Within LDA on r²SCAN+rVV10 geometries, a free-standing (111) film of 5 cation layers cut from polar orthorhombic (Pca21) Hf0.5Zr0.5O2 (polar axis c, Hf and Zr in alternate planes, at +3% biaxial strain, with 1 × (OH⁻ added on the positive face and H⁺ added on the negative face) per 48 Å² cell) (remark: not checked against measurements) is found to have an E_bulk(parent crystal, same strain) − E_bulk(monoclinic P21/c, unstrained) of 138.3 meV per cation.
a Pca2_1 ZrO₂ (111) slab in vacuum (5 cation layers) (polar c axis, +3% in-plane biaxial strain, unpassivated) was studied in r²SCAN on r²SCAN+rVV10 geometries (remark: not checked against measurements), where its E_bulk(parent crystal, same strain) − E_bulk(monoclinic P21/c, unstrained) equals 98.3 meV per cation and its difference in vacuum energy level, positively poled face minus negatively poled face equals -0.38 eV.